Simulation summary

We ran GGA-PBEsol on Sc4As3Te [Cmmm] and found that its density of states within about 0.4 eV of the Fermi level is 0.295 states/eV per atom.
We ran r2SCAN+SOC on SrCaPtAl [R3m] and found that its density of states within about 0.2 eV of the Fermi level is 0.736 states/eV per atom and its mean Fermi velocity is 4.369 10⁵ m/s.